Simulation summary

* SrGaSb [Pnma]: r²SCAN+rVV10 states at Fermi level with spin-orbit coupling 0.06 per eV per atom
* NpMnCuS4 [Imma]: DFT (r2SCAN) states at Fermi level with spin-orbit coupling 0.28 per eV per atom
* Au2Pd8Te [Immm]: DFT (r2SCAN) states at Fermi level with spin-orbit coupling 0.46 per eV per atom
* AcSiBr [R-3m]: r²SCAN+rVV10 states at Fermi level with spin-orbit coupling 0.29 per eV per atom
* Bi2Au9Ca [P6_3/mmc]: DFT (r2SCAN) states at Fermi level with spin-orbit coupling 0.34 per eV per atom
* AuMnTe2 [R-3m]: r²SCAN+rVV10 states at Fermi level with spin-orbit coupling 0.24 per eV per atom
* IrBaNa [R-3m]: DFT (r2SCAN) states at Fermi level with spin-orbit coupling 0.62 per eV per atom
* ordered Hf1.5Zr0.5Rh [P4/mmm]: DFT (r2SCAN) states at Fermi level with spin-orbit coupling 0.71 per eV per atom, cohesive energy with spin-orbit coupling 6.31 eV/atom
* PuMn2Tl3Se6 [C2/m]: r²SCAN+rVV10 states at Fermi level with spin-orbit coupling 0.31 per eV per atom
* Ga5AuCa2 [Cmcm]: DFT (r2SCAN) states at Fermi level with spin-orbit coupling 0.33 per eV per atom
* AuRh2La2Si3 [Amm2]: DFT (r2SCAN) states at Fermi level with spin-orbit coupling 0.51 per eV per atom
* In3Nb12Ta [Pmmm]: DFT (r2SCAN) states at Fermi level with spin-orbit coupling 1.07 per eV per atom
* Ir3NiCo2 [Cmmm]: DFT (r2SCAN) states at Fermi level with spin-orbit coupling 0.96 per eV per atom, cohesive energy with spin-orbit coupling 5.45 eV/atom
* Sn4IrCo [P4/mmm]: DFT (r2SCAN) states at Fermi level with spin-orbit coupling 0.40 per eV per atom
* AgTl4F12 [I4/mmm]: DFT (r2SCAN) states at Fermi level with spin-orbit coupling 0.07 per eV per atom
* SnIn4Rh5 [P4/mmm]: DFT (r2SCAN) states at Fermi level with spin-orbit coupling 0.39 per eV per atom
* AuPdZr4 [Cmmm]: DFT (r2SCAN) states at Fermi level with spin-orbit coupling 0.57 per eV per atom
* AuBa4AsO [Cmcm]: r²SCAN+rVV10 states at Fermi level with spin-orbit coupling 0.37 per eV per atom
* ScNi2Sn [P63/mmc]: DFT (r2SCAN) states at Fermi level with spin-orbit coupling 0.33 per eV per atom
* CuPt9Co2 [P4/mmm]: DFT (r2SCAN) states at Fermi level with spin-orbit coupling 0.86 per eV per atom, cohesive energy with spin-orbit coupling 5.08 eV/atom
* Tl2CdMoF6 [Fm-3m]: r²SCAN+U states at Fermi level with spin-orbit coupling 0.16 per eV per atom
* Sn3BaGe [Cm]: DFT (r2SCAN) states at Fermi level with spin-orbit coupling 0.36 per eV per atom
* AuAg2Mg3 [P-3m1]: DFT (r2SCAN) states at Fermi level with spin-orbit coupling 0.26 per eV per atom
* BaPtGa3 [I4mm]: DFT (r2SCAN) states at Fermi level with spin-orbit coupling 0.46 per eV per atom
* Bi2Pd2K [C2/m]: r²SCAN+rVV10 states at Fermi level with spin-orbit coupling 0.47 per eV per atom
* La3Cu4Au2 [C2/m]: DFT (r2SCAN) states at Fermi level with spin-orbit coupling 0.63 per eV per atom
* MgZr2Pt9 [P4/mmm]: DFT (r2SCAN) states at Fermi level with spin-orbit coupling 0.57 per eV per atom, cohesive energy with spin-orbit coupling 5.88 eV/atom
* Ta2MnMg3N6 [C2/m]: DFT (r2SCAN) states at Fermi level with spin-orbit coupling 0.10 per eV per atom, cohesive energy with spin-orbit coupling 5.51 eV/atom
* Sn4Pt2Y3 [C2/m]: DFT (r2SCAN) states at Fermi level with spin-orbit coupling 0.43 per eV per atom
* HfNi2Sn2 [P4/nmm]: DFT (r2SCAN) states at Fermi level with spin-orbit coupling 0.35 per eV per atom
* half-Heusler PbAuHo: DFT (r2SCAN) states at Fermi level with spin-orbit coupling 0.06 per eV per atom
* IrFeNiO6 [P-31c]: r²SCAN+U states at Fermi level with spin-orbit coupling 0.41 per eV per atom